Simulation summary

amorphous mixed oxide of indium, gallium and zinc in the atomic proportions 4:2:3, In atom (bonded to 5 O at 2.04 to 2.23 Å), defect-free, quenched sample 2 by r2SCAN (remark: such values missed their lab check, which had only other elements; a learned potential made the glass) => ¹¹⁵In NQCC (C_Q) -158 MHz, quadrupole asymmetry parameter η 0.84
gas-phase reaction Ni(Me-amd)2 → Ni(Me-amd) + Me-amd, Me-amd: N,N'-dimethylacetamidinato by PBE0-D3(BJ) => reactant Ni-N distance to the leaving group 1.902 Å, total WMBO to the leaving ligand 0.82, Bader fragment charge of the leaving ligand before dissociation -0.47 e, vertical electronic dissociation energy (unrelaxed fragments) 410 kJ/mol
GaAs (space group F4̄3m), ordered alloy with C substituting for 1 of 8 Ga atoms, neutral Ga7CAs8 cell of symmetry F-43m, in shear on (111) along [11-2], other stresses relaxed by RPBE (remark: not checked against measurements; earlier instabilities weren't tested) => ideal shear strength (first maximum of the true stress) 4.29 GPa, critical engineering shear strain at the stress peak 28 %, change in ideal shear strength relative to the pure host -19.0 %
vacuum-separated ZrO₂ (100) slab containing 6 cation planes and constructed from the antipolar orthorhombic structure (space group Pbca), indexed on a 10.1 × 5.3 × 5.1 Å cell, with 2 × (O added as a peroxide) on each face per 27 Å² cell by r2SCAN+rVV10 (remark: not checked against measurements) => surface energy σ (mean of both faces, relative to the crystal and free O2 at 0 K) 2.23 J/m2, energy measured from the monoclinic (P21/c) bulk and a reservoir of free O₂ at 0 K 640.7 meV per cation, energy of the parent bulk crystal relative to the bulk monoclinic (P21/c) phase 21.0 meV per cation, E_ads per O bound as peroxide (vs. bare film + O₂, negative if favorable) 0.090 eV, vacuum-level difference ΔE_vac between the two sides (absolute value) 0.00 eV, change in ionization potential relative to the bare film (from the bulk VBM, averaged over both surfaces) 1.66 eV
(101) face of alpha-cristobalite SiO₂ carrying 4.9 hydroxyls per square nanometre as single silanols, O atom (in C4H10AlO4; bonded to C and O) of the adsorbed product of the step O-AlMe(OiPr)* + O3 → O-AlMe(OCMe2-OOOH)* (earlier: AlMe2(OiPr) monomer binds at O-H and loses Me as CH4), coverage 0.61 per nm² by HSE06 ΔSCF on r2SCAN+rVV10 geometries (remark: not checked against measurements; the product may have lower forms) => O 1s BE shift (reference: O attached to O in O₃ vapor) -2.91 eV
atomic H adsorbed on Ru(0001) precovered with 1.9 dmbd per nm², 1.59 nm² cell, dmbd: 2,3-dimethylbutadiene by optB88-vdW//rev-vdW-DF2 (remark: the same calculation in rev-vdW-DF2 missed its lab check on clean surfaces) => formation energy referenced to gas-phase H₂ -0.47 eV
Co diffusion along the Σ5 (210)[001] symmetric tilt grain boundary in bcc Nb by RPBE (remark: the same calculation in r2SCAN missed its lab check; may depend on the cell's width) => [12̄0] diffusion activation energy, migration plus any defect formation 2.35 eV, activation energy in the easiest direction minus the bulk value -0.91 eV, lowest grain-boundary diffusion activation energy relative to bulk, including the segregation energy -1.63 eV
CoAl (space group Pm-3m), S migration by the interstitial mechanism, under 1 bar each of H2S and H2, as if the solution stayed dilute and no compound formed by RPBE + harmonic transition-state theory on rescaled r2SCAN geometries and vibrations (remark: not checked against measurements; run without spin, though r2SCAN would give the crystal moments; the small cell strains the interstitial, raising its energy; the small cell strains the saddle, raising its energy) => log10 permeability in atoms/(m·s) at 100 °C -60.7, log10 permeability in atoms/(m·s) at 400 °C -24.8, log10 permeability in atoms/(m·s) at 800 °C -8.1
polar orthorhombic (Pca21) Hf₀.₅Zr₀.₅O₂ with Sc on 6.25% of the cation sites and F on 3.12% of the anion sites, stress-free, one quasi-random Hf15Zr15Sc2O62F2 cell, uniform polarization reversal through the tetragonal structure by r2SCAN+rVV10 => transition-state volume per cation 33.54 Å³, calculated band gap E_g (at the transition state) 4.83 eV
N on O's site in amorphous In2O3, at an O site originally bonded to In at 2.15 Å, In at 2.17 Å, In at 2.20 Å, In at 2.33 Å by HSE06 (remark: a learned potential made the glass; not checked against measurements, and a related check on crystals missed; one site in one model) => trap level E_t − E_v (-/+) 1.37 eV
adsorbate-free CoSi₂(111) cut to expose an intact Si-Co-Si sandwich layer, N atom (in C6H18N3Sn; bonded to 2 C and Sn) of reacted Sn(NMe2)4 (split into C6H18N3Sn (on Co and Si) and C2H6N (on Si)), coverage 0.91 per nm² by PBEsol ΔSCF on r2SCAN+rVV10 geometries (remark: not checked against measurements; other products may be lower; the hole is probably overscreened in this small cell) => vacuum-referenced N 1s binding-energy shift (using the adsorbate-free surface work function) relative to N bonded to 2 C and Sn in gaseous Sn(NMe2)4 0.03 eV
amorphous In-Ga oxide (In:Ga = 1:1), O atom (bonded to 1 In and 2 Ga; to 2 In and 1 Ga without the defect; 3.04 Å from the defect) at an O vacancy (charge +2; the missing O was bonded to 1 In and 2 Ga; nearest metals Ga at 1.9 Å, In at 2.5 Å, Ga at 2.7 Å, In at 3.4 Å and Ga at 3.5 Å) by r2SCAN (remark: not checked against measurements; a learned potential made the glass; includes a lasting rearrangement of the glass; without the cell's charged background, about 0.2 eV higher per unit of positive charge; with the core hole its sign may differ) => initial-state O 1s core-level shift (CLS) from the mean O binding energy in the defect-free film 0.21 eV, ΔE_B(O 1s, initial state) with respect to the same site in the defect-free cell 0.36 eV
bare a-InGaZnO₄ surface, C atom (in CH3; bonded to 3 H, and to Ga of the surface) of the adsorbed product of the step AlMe2* → AlMe* + Me* (earlier: AlMe3 monomer dissociates at its bond to Me), coverage 0.86 per nm² by r2SCAN on r2SCAN+rVV10 geometries (remark: one small patch, and a learned potential made the glass; the product may have lower forms) => Bader effective charge of carbon in the ground state -0.44 e, Bader charge on core-ionised C, counting the hole's positive charge -1.21 e, extra electrons in the adsorbate's Bader volumes with the core hole relative to the ground state (overestimate of charge transfer) 0.39
gas-phase dissociative ionization e⁻ + SiMe3(CF3) → SiMe3 + CF3⁺ + 2 e⁻ by B2GP-PLYP-D3(BJ)//ωB97X-D3(BJ) (remark: not checked against measurements) => thermochemical onset at 0 K 13.00 eV
dissociative electron attachment to gas-phase CF₃CH₂CH₃ yielding CH₃CHCF₃⁻ + H, parent molecule: 1,1,1-trifluoropropane by B2GP-PLYP-D3(BJ)//ωB97X-D3(BJ) (remark: not checked against measurements) => thermochemical onset at 0 K 3.13 eV
gas-phase dissociation SiF(NMe2)2 → SiF(NMe2) + NMe2 by PBE0-D3(BJ)//ωB97X-D3(BJ) (remark: not checked against measurements) => BDE(0 K) 1.93 eV